Calculations on rocksalt HfC (+0.5% biaxial strain in the (110) plane) with optB88-vdW yield a volume per atom of 12.7 Å^3/atom.
Calculations on FeB-type YPt (-1.2% uniaxial strain along [001]) with r²SCAN yield a volume per atom of 22.0 Å^3/atom.
Calculations on ordered Hf0.25Zr0.25Ti0.5O2 (Pm) with MACE-MPA-0 (machine-learned potential) yield a volume per atom of 11.2 Å^3/atom.
With GW (G0W0 from PBE), we obtain for cubic perovskite CsCdF3 (Pm-3m) a calculated electronic band gap of 6.01 eV.
With LAK, we obtain for Hf2CoPt3Si4 (P-4m2) a DOS within ~0.2 eV of E_F of 0.406 states/eV per atom, a spin polarisation of the electronic states near the Fermi level of -20.33 % and a max. atomic spin moment m_s of 1.374 Bohr magnetons.
Calculations on Ru4RhCoAl6 (P4mm) (+1.5% biaxial strain in the (001) plane) with PBEsol yield a volume per atom of 13.2 Å^3/atom.
With r²SCAN, we obtain for VTa3P4 (Pmm2) a DOS within ~0.2 eV of E_F of 0.178 states/eV per atom.
Calculations on Ag2CoSn (Pmm2) with PBE yield a volume per atom of 17.5 Å^3/atom.
Calculations on AlSb (+1% biaxial strain in the (111) plane) with PBEsol (remark: doubtful) yield a CBM effective mass of 0.16 m_e. In experiments on unstrained AlSb (zincblende, F-43m), the electron mass is 0.39 m_e.
With PBE, we obtain for ordered CuSn0.5Ge0.5O3 (R3) a density of 6.276 g/cm^3, a mean nearest-neighbor separation of 1.979 Å, a cell parameter a of 5.212 Å and a lattice constant c of 13.99 Å.
Calculations on ThAu2 (P6/mmm) with PBEsol (remark: without LO-TO splitting) yield a top zone-centre optical mode of 146 1/cm.
Calculations on AgHF2 (R-3m) with RPBE yield a calculated electronic band gap of 2.14 eV.
Calculations on La2ScAlO6 (P4/mmm) (at 3 GPa) with LDA yield a cell parameter a of 3.878 Å, a lattice constant c of 7.629 Å, a density of 6.452 g/cm^3, a mean nearest-neighbor separation of 2.043 Å, a minimum first-shell distance around Al of 1.793 Å and a d_max from Al to its first coordination shell of 1.939 Å.
With PBE+D3(BJ), we obtain for HfPtS4 (P2/m) an orientationally averaged effective hole mass (harmonic average) of 0.575 m_e, a Hill shear modulus of 25.67 GPa, a polycrystalline Young's modulus (Hill) of 63.90 GPa and a Poisson's ratio (Hill) of 0.245.
With PBE, we obtain for ScY3O6 (P-3m1) (on the lattice of ScIn3O6) a CBM effective mass of 0.67 m_e.
With PBEsol, we obtain for ordered CsO3I0.5Br0.5 (Cm) (-1% biaxial strain in the (001) plane) an E_strained − E_unstrained of 0.591 meV atom⁻¹ and an avg. in-plane stress (+ = tension) of -0.344 GPa.
With PBEsol, we obtain for ordered Ga0.5Al0.5As0.5Sb0.5 (R3m) (+3% shear strain between [1-100] and [11-20]) (remark: without LO-TO splitting) a top zone-centre optical mode of 327 1/cm.
With r²SCAN, we obtain for Hf3Si3P8 (Imm2) a density of 5.170 g/cm^3, a mean nearest-neighbor separation of 2.346 Å, a cell parameter a of 7.124 Å, a length of lattice vector b of 7.637 Å, a lattice constant c of 10.24 Å and an average distance from the P site to the atoms in its nearest-neighbour shell of 2.475 Å.
With PBEsol, we obtain for SrMgS2 (R-3m) (remark: without LO-TO splitting) a top zone-centre optical mode of 279 1/cm.
With PBE+U, we obtain for Fe2NiF6 (P42/mnm) a cell parameter a of 4.774 Å and a lattice constant c of 9.731 Å.
Calculations on cubic SrTiO3 (Pm-3m) (+2% biaxial strain in the (001) plane, other dimensions held) with PBE yield a mean nearest-neighbor separation of 2.155 Å, a minimum first-shell distance around Sr of 2.815 Å and a d_max from Sr to its first coordination shell of 2.843 Å.
With RPBE, we obtain for Ga4PN3 (P-43m) a calculated electronic band gap of 0.00 eV.
Calculations on Hg3SeTe2 (P-3m1) (on the lattice of Cd3SeTe2) with PBEsol yield a DOS within ~0.2 eV of E_F of 0.507 states/eV per atom.
Calculations on IrPdGe (P4/nmm) with LDA (remark: doubtful: it includes the strain energy of another functional's geometry) yield a heat of formation of -0.23 eV per atom.